Crystal	Space group	Functional	Remark	Ratio of bulk modulus to shear modulus	Longitudinal speed of sound [km s⁻¹]	Transverse sound velocity [km s⁻¹]	Average speed of sound [km s⁻¹]	Debye temperature [K]	Lower limit of lattice thermal conductivity [W m-1 K-1]
orthorhombic Sc₅Sb₃	#62	r2SCAN	metallic, and in good metals electrons carry most of the heat	1.76	5.11	2.91	3.23	337	0.74
tetragonal FeCoPd₆	#123	r2SCAN	metallic, and in good metals electrons carry most of the heat	2.86	4.94	2.41	2.71	332	0.92
monoclinic AgGa₅Al₄	#12	r2SCAN	metallic, and in good metals electrons carry most of the heat	3.11	4.20	1.99	2.24	254	0.66
Mn3Pd4Pt	Cmmm	r2SCAN	metallic, and in good metals electrons carry most of the heat	2.36	4.73	2.46	2.76	334	0.89
Ca4MgZnIn2	R-3m	r2SCAN	metallic, and in good metals electrons carry most of the heat	1.56	4.28	2.52	2.79	275	0.57
orthorhombic Ni₃Cu₃Zn₂	#47	r2SCAN	metallic, and in good metals electrons carry most of the heat	2.56	5.40	2.74	3.07	406	1.2
orthorhombic ordered Sr₀.₁₈₇₅Ca₀.₈₁₂₅	#38	r2SCAN	metallic, and in good metals electrons carry most of the heat	1.94	3.93	2.17	2.42	202	0.36
monoclinic Ti₄Ta₂Ga₃C₃	#15	r2SCAN	metallic, and in good metals electrons carry most of the heat	1.32	6.45	3.96	4.37	543	1.4
hexagonal La₃Mg₃Pd₂Au	#189	r2SCAN	metallic, and in good metals electrons carry most of the heat	2.73	3.71	1.84	2.07	212	0.49
orthorhombic RbSb	#19	r2SCAN+rVV10	-	2.46	2.36	1.21	1.36	116	0.22
La2In3	P4/mbm	r2SCAN	metallic, and in good metals electrons carry most of the heat	1.99	3.61	1.98	2.21	211	0.43
Ti2MnPd	P4/mmm	r2SCAN	metallic, and in good metals electrons carry most of the heat	3.05	5.91	2.82	3.18	390	1.1